an adatom of Mo on free-standing monolayer 2H-WSe2 by HSE06 (remark: the same atoms are lower as another defect; not checked against measurements) -> formation energy when neutral (from bcc Mo) 4.93 eV
O interstitial impurity inside a free-standing trigonal-prismatic (2H) MoS₂ monolayer by HSE06 (remark: the same atoms are lower as another defect; not checked against measurements) -> formation energy when neutral (from O2 gas) 1.66 eV
H interstitial impurity inside a free-standing trigonal-prismatic (2H) WS₂ monolayer by r2SCAN+rVV10 (remark: the same atoms are lower as another defect; not checked against measurements) -> formation energy when neutral (from H2 gas) 1.95 eV